Computed values

Within DFT-PBEsol, AgLiPdY3 in I4/mmm, tetragonal is found to have a density of states within about 0.4 eV of the Fermi level of 0.835 states/eV per atom, a shear modulus (Hill average) of 29.68 GPa, a Young's modulus (Hill average) of 77.31 GPa, a highest zone-centre vibration of the computed cell of 330.1 cm⁻¹, an energy of mixing from Y3PdAg2 and Y3PdLi2 in the P4/mmm structure of -20.99 meV/atom and a Poisson's ratio (Hill average) of 0.302.

Within DFT-HSE06, Pb5SnC4Ge2 in P1, triclinic is found to have a calculated band gap of 0.00 eV.

Li3Sc3Ag3Al2Ga in Imm2 was studied in rev-vdW-DF2 (remark: doubtful: it includes the strain energy of another functional's geometry), where its energy of mixing from LiScAgAl and LiScAgGa in the F-43m structure equals -0.098 meV/atom.

Within DFT-PBEsol, ZnHg2BeTe4 in Pmm2, orthorhombic is found to have a transverse speed of sound in a polycrystal of 1.697 km/s and an elastic Debye temperature of 183.3 K.

Within DFT-HSE06, Mo3W in Cmmm, orthorhombic is found to have a lowest optical phonon at the zone centre (negative if imaginary) of 107.8 cm⁻¹.

Within DFT-r2SCAN, In3AlN3As in Cm is found to have a lowest optical phonon at the zone centre (negative if imaginary) of 49.23 cm⁻¹.

Within DFT-PBEsol, EuMnCoP2 in I-4m2 is found to have a volume of 14.5 Å³ per atom.

Within DFT-r2SCAN, TaScMg2O6 in R3, rhombohedral (+1.5% (0001) biaxial strain) is found to have an energy relative to the unstrained cell of 5.527 meV/atom and a mean in-plane stress, positive in tension of 5.295 GPa.